First-principles data

AuMo2Nb3 [No. 123] / DFT-r2SCAN / colour CIELAB (L*): 83 / colour CIELAB (a*): -1 / colour CIELAB (b*): 6 / colour CIELAB (C*): 6
ZrMo2B4 [Immm] / DFT-r2SCAN / colour CIELAB (L*): 79 / colour CIELAB (a*): 3 / colour CIELAB (b*): 6 / colour CIELAB (C*): 7
Al4PdYGe2 [No. 166] / DFT-r2SCAN / colour CIELAB (L*): 78 / colour CIELAB (a*): -2 / colour CIELAB (b*): 0.00 / colour CIELAB (C*): 2
CuZrSc2O [No. 123] / DFT-r2SCAN / colour CIELAB (L*): 76 / colour CIELAB (a*): 2 / colour CIELAB (b*): -5 / colour CIELAB (C*): 5
InZnCu2Se4 [No. 121] / DFT-r2SCAN / colour CIELAB (L*): 50 / colour CIELAB (a*): -7 / colour CIELAB (b*): -7 / colour CIELAB (C*): 10
Y2Pd3AgGa4 [P-4m2] / DFT-r2SCAN / colour CIELAB (L*): 81 / colour CIELAB (a*): 1 / colour CIELAB (b*): 11 / colour CIELAB (C*): 11
AlRu4Mn3 [No. 47] / DFT-r2SCAN / colour CIELAB (L*): 79 / colour CIELAB (a*): 1 / colour CIELAB (b*): -2 / colour CIELAB (C*): 2
TaHfC [No. 156] / DFT-r2SCAN / colour CIELAB (L*): 73 / colour CIELAB (a*): -3 / colour CIELAB (b*): 5 / colour CIELAB (C*): 6
PdInSb [F-43m] / DFT-r2SCAN / colour CIELAB (L*): 81 / colour CIELAB (a*): -3 / colour CIELAB (b*): -3 / colour CIELAB (C*): 4
Zn4Au4La3 [No. 71] / DFT-r2SCAN / colour CIELAB (L*): 82 / colour CIELAB (a*): -1 / colour CIELAB (b*): 5 / colour CIELAB (C*): 5
In6MgCa [No. 187] / DFT-r2SCAN / colour CIELAB (L*): 94 / colour CIELAB (a*): 0.00 / colour CIELAB (b*): 0.00 / colour CIELAB (C*): 0.00
CuCoY2C [No. 123] / DFT-r2SCAN / colour CIELAB (L*): 73 / colour CIELAB (a*): -1 / colour CIELAB (b*): -3 / colour CIELAB (C*): 3
Zn3Pd4Ca2 [No. 64] / DFT-r2SCAN / colour CIELAB (L*): 81 / colour CIELAB (a*): 2 / colour CIELAB (b*): 6 / colour CIELAB (C*): 6
Sn3LiI8 [No. 166] / r2SCAN+rVV10 / colour CIELAB (L*): 55 / colour CIELAB (a*): -3 / colour CIELAB (b*): -5 / colour CIELAB (C*): 6
AlZn2SrGe [No. 107] / DFT-r2SCAN / colour CIELAB (L*): 76 / colour CIELAB (a*): -3 / colour CIELAB (b*): -2 / colour CIELAB (C*): 4
AgPd3Mg2 [No. 65] / DFT-r2SCAN / colour CIELAB (L*): 81 / colour CIELAB (a*): 2 / colour CIELAB (b*): 3 / colour CIELAB (C*): 4